{"compound": "uncovered (0001) face of cobalt", "system": "Mo atom (in C5MoO5; bonded to 5 C, and to 3 Co of the surface) of the adsorbed product of the step Mo(CO)6 → Mo(CO)5* + CO*, adsorbed at an areal density of 1.19/nm²", "method": "RPBE ΔSCF on r²SCAN+rVV10 geometries", "remark": "its lab check passed, but had no case like this; its calibration, in a metal, may not carry over; the product may have lower forms; less sure for a transition metal in a compound", "Mo 3d5/2 BE (vs. EF, one-point calibration to experiment) [eV]": 227.67}
{"compound": "uncovered (110) face of molybdenum", "system": "surface Mo atom (bonded to 10 Mo, and to 2 F of the adsorbate; level with the adsorbate-free surface's top heavy atom; one of 2 alike) beside reacted SF4 (split into S (on Mo) and 4 × F (on Mo)), adsorbed at an areal density of 0.89/nm²", "method": "RPBE ΔSCF on r²SCAN+rVV10 geometries", "remark": "its lab check passed, but had no case like this; other products may be lower", "Mo 3d5/2 BE (vs. EF, one-point calibration to experiment) [eV]": 227.90, "molybdenum 3d5/2 core-electron binding energy shift (ΔCEBE) from the same level in the substrate [eV]": 0.00}
{"compound": "hydroxylated anatase TiO2(001) surface (4.7 terminal OH/nm²)", "system": "Mo atom (bonded to 6 F, and to O of the surface) of intact adsorbed MoF6, adsorbed at an areal density of 0.78/nm²", "method": "r²SCAN ΔSCF on r²SCAN+rVV10 geometries", "remark": "its lab check passed, but had no case like this; the real surface's full reconstruction is left out; its calibration, in a metal, may not carry over; at best metastable, as a reacted form is lower; less sure, as electrons probably drifted into a level that the hole pulls down; functionals disagree widely; less sure for a transition metal in a compound", "EB(Mo 3d5/2) (adsorbate-free surface E_vac = 0, calibrated to one experimental line) [eV]": 240.34}
{"compound": "adsorbate-free cubic-phase TaN(100) with structural distortion", "system": "Mo atom (in ClMoO2; bonded to 2 O and Cl, and to N and Ta of the surface) of the adsorbed product of the step MoO2Cl2 → MoO2Cl* + Cl*, adsorbed at an areal density of 0.65/nm²", "method": "RPBE ΔSCF on r²SCAN+rVV10 geometries", "remark": "its lab check passed, but had no case like this; the thin slab distorts; the surface is metastable, as it has a lower form; the program warned about the relaxation's electronic state; the slab is probably too thin, so it may be 0.4 eV off; its calibration, in a metal, may not carry over; the product may have lower forms; less sure for a transition metal in a compound", "Mo 3d5/2 BE (vs. EF, one-point calibration to experiment) [eV]": 228.49}
{"compound": "amorphous InGaZnO4 bearing 6.9 OH groups per square nanometer", "system": "Mo atom (in F4Mo; bonded to 4 F, and to 2 O of the surface) of the adsorbed product of the step O-H* + O-MoF5* → (O)2MoF4* + HF (earlier: MoF6 binds at O-H and loses F as HF), adsorbed at an areal density of 0.86/nm²", "method": "HSE06 ΔSCF on r²SCAN+rVV10 geometries", "remark": "its lab check passed, but had no case like this; one small patch, and a learned potential made the glass; the surface is metastable, as it has a lower form; its calibration, in a metal, may not carry over; the product may have lower forms; less sure, as electrons probably drifted into a level that the hole pulls down; functionals disagree widely; less sure for a transition metal in a compound", "EB(Mo 3d5/2) (adsorbate-free surface E_vac = 0, calibrated to one experimental line) [eV]": 239.62}
{"compound": "bare Si0.5Ge0.5(100), with buckled dimers (p(2×2))", "system": "Mo atom (bonded to 2 O and 2 Cl, and to Ge of the surface) of intact adsorbed MoO2Cl2, coverage 0.82 per nm²", "method": "r²SCAN ΔSCF on r²SCAN+rVV10 geometries", "remark": "its lab check passed, but had no case like this; one random arrangement of the alloy; its calibration, in a metal, may not carry over; at best metastable, as a reacted form is lower; less sure, as electrons probably drifted into a level that the hole pulls down; less sure for a transition metal in a compound", "EB(Mo 3d5/2) (adsorbate-free surface E_vac = 0, calibrated to one experimental line) [eV]": 235.45}